First-principles data

GLLB-SC gives C1 F2 Sc2 [R-3m, #166] (+1.5% [11-20]/[0001] shear strain) (remark: doubtful) a hole effective mass mh* harmonically averaged over directions of 1.223 mₑ.
AM05 gives Na2 Se1 [Pn-3m, #224] (keeping the Ag2Se lattice) a hole effective mass mh* harmonically averaged over directions of 0.849 mₑ, an elastic constant C11 of 27.55 GPa, an elastic constant C12 of 44.64 GPa and an elastic constant C44 of -7.26 GPa.
PBEsol gives Cl5 Cs2 In1 [P4/mmm, #123] (under uniaxial strain of -1% in the [100] direction) (remark: doubtful) a hole effective mass mh* harmonically averaged over directions of 1.541 mₑ.
N12 predicts that Ca1 Na1 P1 [F-43m, #216] (remark: doubtful) has a hole effective mass mh* harmonically averaged over directions of 3.544 mₑ.
LDA predicts that O6 Si2 Ti1 [C2, #5] has a hole effective mass mh* harmonically averaged over directions of 2.775 mₑ.
PBEsol gives PbScAuSe3 [P21/m] (remark: doubtful: the gap is so narrow that the bands may be inverted) a hole effective mass mh* harmonically averaged over directions of 0.342 mₑ.
r2SCAN+D3(BJ) predicts that C6H9AlF3NO [P21/c, #14] (remark: doubtful: two programs disagree under rVV10) has a hole effective mass mh* harmonically averaged over directions of 3.619 mₑ.
r2SCAN+D3(BJ) predicts that S2 Se4 Sn1 Zr2 [P3m1, #156] has a hole effective mass mh* harmonically averaged over directions of 0.302 mₑ.
r2SCAN predicts that In3Al2P5 [R3m] has a hole effective mass mh* harmonically averaged over directions of 0.282 mₑ.
HSE06+D3 predicts that C5 Fe1 O5 [C2/c, #15] (at 1 GPa) (remark: doubtful) has a hole effective mass mh* harmonically averaged over directions of 5.709 mₑ.
r2SCAN gives Ga2 In2 N5 Y1 [Immm, #71] a hole effective mass mh* harmonically averaged over directions of 0.513 mₑ.
optB88-vdW gives Bi1 Cs1 O4 Rb2 [I-42m, #121] (remark: doubtful) a hole effective mass mh* harmonically averaged over directions of 3.681 mₑ.
PBEsol gives tetragonal KNbO3 (+1% (110) biaxial strain) (remark: doubtful) a hole effective mass mh* harmonically averaged over directions of 1.484 mₑ.
r2SCAN predicts that Ca2VInAl2S8 [P-42m] (remark: doubtful) has a hole effective mass mh* harmonically averaged over directions of 1.543 mₑ.
PBEsol predicts that F6 Pb1 Rb1 Rh1 [F-43m, #216] (at 4 GPa) (remark: doubtful) has a hole effective mass mh* harmonically averaged over directions of 4.677 mₑ.
HSE06 predicts that hexagonal La2O3 (+3% [1-100]/[0001] shear strain) (remark: doubtful) has a hole effective mass mh* harmonically averaged over directions of 1.541 mₑ.
PBEsol predicts that Al1 Ga1 Se2 Te2 Zn1 [C2, #5] has a hole effective mass mh* harmonically averaged over directions of 0.239 mₑ, a G_VRH of 22.40 GPa, a Young's modulus (Voigt–Reuss–Hill average) of 56.24 GPa, a νH of 0.255 and a longitudinal sound speed in the polycrystalline material of 3.660 km s⁻¹.
PBEsol gives reidite (ZrSiO4) [I41/a, #88] ((110) biaxial strain, ε∥ = +1.5%, ε⊥ = 0) a hole effective mass mh* harmonically averaged over directions of 1.578 mₑ, an elastic strain energy of 6.685 meV/atom and an average in-plane stress (tensile positive) of 7.598 GPa.
SOGGA predicts that rhombohedral Al4C3 [R-3m] has a hole effective mass mh* harmonically averaged over directions of 0.732 mₑ.
SCAN gives As1 Li1 S1 Se1 [Cm, #8] ((100) biaxial strain, ε∥ = +1%, ε⊥ = 0) a hole effective mass mh* harmonically averaged over directions of 0.334 mₑ, an elastic strain energy of 0.869 meV/atom and an average in-plane stress (tensile positive) of 0.920 GPa.
PBEsol gives Ba1 Ga4 O8 Pb1 [Pm, #6] (keeping the BaPbAl4O8 lattice) a hole effective mass mh* harmonically averaged over directions of 1.843 mₑ.
r2SCAN+D3(BJ) predicts that C4H4I2HgN2 [C2/c] (remark: doubtful) has a hole effective mass mh* harmonically averaged over directions of 0.878 mₑ.
LDA predicts that β-PbO [Pbcm] (-0.8% uniaxial strain along [001]) (remark: doubtful) has a hole effective mass mh* harmonically averaged over directions of 5.896 mₑ.
r2SCAN gives ordered Hg0.5Zn0.5S0.5Se0.5 [P63mc, #186] a hole effective mass mh* harmonically averaged over directions of 0.197 mₑ and a median optical transition energy of 4.674 eV.
GLLB-SC gives Al2 C6 Cl10 N2 S4 [P-1, #2] (at 0.5 GPa) (remark: doubtful) a hole effective mass mh* harmonically averaged over directions of 4.117 mₑ.
LDA predicts that Ne [Im-3m, #229] (remark: doubtful) has a hole effective mass mh* harmonically averaged over directions of 3.602 mₑ.
PBEsol gives InCuTiCl6 [P312] (+1.5% biaxial strain in the (0001) plane, other dimensions held) (remark: doubtful: the gap is so narrow that the bands may be inverted) a hole effective mass mh* harmonically averaged over directions of 0.980 mₑ.
r2SCAN predicts that tetragonal perovskite SrZrO3 has a hole effective mass mh* harmonically averaged over directions of 2.418 mₑ.
AM05 gives Cs1 Hg1 Li1 Te2 [I-4m2, #119] a hole effective mass mh* harmonically averaged over directions of 0.337 mₑ, a G_VRH of 11.84 GPa, a Young's modulus (Voigt–Reuss–Hill average) of 29.85 GPa, an elastic constant C11 of 46.32 GPa and an elastic constant C12 of 5.67 GPa.
LDA predicts that ordered Mg0.8Zn0.2Se0.2Te0.8 [Cm, #8] (+2.25% (001) biaxial strain) has a hole effective mass mh* harmonically averaged over directions of 0.381 mₑ.
rev-vdW-DF2 predicts that CaAu2GeS2Se2 [C2] (+1.2% biaxial strain in the (100) plane) has a hole effective mass mh* harmonically averaged over directions of 0.623 mₑ, an elastic strain energy of 0.828 meV/atom and an average in-plane stress (tensile positive) of 0.485 GPa.
WC predicts that Ga2 Se1 Te2 [Imm2, #44] has a hole effective mass mh* harmonically averaged over directions of 0.849 mₑ.